When theta-dinickel silicide (P63/mmc) is calculated with DFT-LDA, the density of states N(E) averaged over approximately EF ± 0.2 eV is 0.536 states/eV per atom.
We ran PBE+U on LiLuMn3O8 (P3m1) and found that its largest atomic spin magnetic moment is 3.120 μB.
We ran DFT (PBE) on Pt2PdNiSi4 (Pm) and found that its minimum distance from Pt to its nearest neighbors is 2.374 Å and its longest Pt bond length in the first coordination shell is 2.914 Å.
We ran GFN1-xTB (tight binding) on a sheet of ordered W0.5Mo0.5S2 (+4% equibiaxial in-plane strain) and found that its calculated lowest direct band-gap energy E_dir is 1.267 eV.
We ran PBE+D3(BJ) on MoSeTe (P-3m1) and found that its cell length a is 3.386 Å, its cell parameter along the c axis is 13.22 Å, its volumetric mass density is 7.651 g cm⁻³, its average nearest-neighbor distance is 2.597 Å, its minimum distance from Mo to its nearest neighbors is 2.541 Å and its longest Mo bond length in the first coordination shell is 2.708 Å.
When NiPtAgAl (P4mm) is calculated with DFT (PBE), the C13 is 137.3 GPa, the C33 is 171.2 GPa, the C44 is 79.32 GPa, the intraband plasma frequency ωp (isotropic average) is 5.188 eV, the free-carrier plasma energy in the ab plane is 5.073 eV and the unscreened plasma frequency along c is 5.410 eV.
We ran DFT (PBEsol) on FeGe2Te2Se (P1) (remark: not the ground state) and found that its atomic volume is 22.4 Å³/atom.
When ordered Sn0.25Ge0.75 (Cm) (under +4.5% shear between [001] and [100]) is calculated with PBE+SOC, the density of states N(E) averaged over approximately EF ± 0.4 eV is 0.105 states/eV per atom.
When Li4AgInSi2 (R-3m) (constrained to the Li4AgInGe2 lattice) is calculated with DFT (PBEsol), the average nearest-neighbor distance is 2.670 Å and the ⟨d⟩ from the Si site to its 14 NNs is 2.906 Å.
When LaBiAl2O6 (R32) is calculated with optB88-vdW, the atomic volume is 11.2 Å³/atom.
We ran HSE06 hybrid DFT on VSnS4 (P2/m) (biaxially strained by +1.5% in the (100) plane) (remark: not the ground state) and found that its calculated energy band gap is 0.00 eV.
We ran DFT-LDA on Pd4SiGe3 (Pm) and found that its density of states N(E) averaged over approximately EF ± 0.2 eV is 0.291 states/eV per atom.
When rock salt chromium monocarbide is calculated with DFT (PBE), the density of states N(E) averaged over approximately EF ± 0.2 eV is 0.976 states/eV per atom, the mean Fermi velocity ⟨vF⟩ is 2.525 10⁵ m/s, the spin polarization ratio near the Fermi energy is 53.49 %, the shear modulus (VRH average) is 111.5 GPa, the Young's modulus (Voigt–Reuss–Hill average) is 289.7 GPa and the C11 is 476.3 GPa.
We ran DFT (PBEsol) on ordered K0.5NaLi0.5O (I4mm) and found that its static dielectric constant ε0 is 21.5.
We ran PET-OMat-S (machine-learned potential) on Ta2ZnSi (Pmmm) and found that its lowest ω_opt(Γ) (< 0 if imaginary) is 24.74 cm^-1.
When hexagonal barium metatitanate (P63/mmc) (+2% [0001] uniaxial strain) is calculated with DFT (PBEsol), the calculated lowest direct band-gap energy E_dir is 1.760 eV. In the lab, unstrained BaTiO3 (tetragonal, P4mm) shows a smallest direct gap of 3.05 eV (single crystal, 298 K, from k^2 extrapolation, optical absorption edge).
When zinc blende Si0.5Ge0.5 (biaxially strained by -1.6% in the (001) plane) is calculated with GFN1-xTB (tight binding), the ΔE vs. the undeformed cell is 4.422 meV/atom and the ⟨σ∥⟩ (tension positive) is -1.942 GPa.
When indium monophosphide (+1.5% [110] uniaxial strain) is calculated with GLLB-SC, the electron effective mass is 0.07 m_e. Experiment gives unstrained InP (zincblende, F-43m) an electron mass of 0.08 m_e (298 K).
We ran DFT (PBE) on MnAg (R-3m) (constrained to the MnCu lattice) and found that its net spin moment is 1.05 μB per atom.
We ran DFT-LDA on ScIn2GaO6 (R3) (-1.6% [11-20] uniaxial strain) and found that its ΔE vs. the undeformed cell is 2.014 meV/atom and its σ (uniaxial, tension positive) is -3.330 GPa.
We ran PBE+U on CaCo11O16 (P-4m2) and found that its cell length a is 5.808 Å and its cell parameter along the c axis is 8.263 Å.
When NaLaZr2O6 (P4/mmm) is calculated with DFT (PBEsol), the calculated lowest direct band-gap energy E_dir is 3.230 eV.
We ran DFT (PBEsol) on HfMg2 (Fd-3m) and found that its lowest ω_opt(Γ) (< 0 if imaginary) is 60.44 cm^-1.
We ran DFT (PBEsol) on chalcopyrite AgGaSe2 (I-42d) (+3% biaxial strain in the (001) plane) and found that its lattice strain perpendicular to the (001) planes is -4.558 %.
We ran MACE-MPA-0 (machine-learned potential) on ordered Al0.5Ga0.5As (Ima2) and found that its atomic volume is 23.5 Å³/atom.
We ran r2SCAN+rVV10 on HfSnS3Se (P3m1) and found that its electron effective mass is 0.44 m_e.
We ran DFT (PBEsol) on rhombohedral Ni3Se2 (R32) (-1.5% biaxial strain in the (0001) plane) (remark: without LO-TO splitting) and found that its highest-frequency Γ mode without LO–TO splitting is 301 cm^-1.
When tripotassium antimonide (Fm-3m) (under 2 GPa pressure) is calculated with GW (G0W0@PBE), the calculated lowest direct band-gap energy E_dir is 2.645 eV. Experiment gives K3Sb (α, P63/mmc) at ambient pressure a band gap of 1.1 eV.
When ordered AlIn0.5Ga0.5O3 (P-6m2) is calculated with r2SCAN0, the calculated energy band gap is 4.72 eV.
We ran MACE-MPA-0 (machine-learned potential) on cobalt diantimonide (Pnnm) (biaxially strained by -2% in the (010) plane) and found that its ΔE vs. the undeformed cell is 9.617 meV/atom and its ⟨σ∥⟩ (tension positive) is -3.793 GPa.
We ran DFT (PBE) on ErPrCo12P7 (P-6) and found that its atomic volume is 12.2 Å³/atom.
When Ba2SnTiO6 (Amm2) is calculated with PET-MAD-S 1.6 (machine-learned potential), the atomic volume is 13.6 Å³/atom.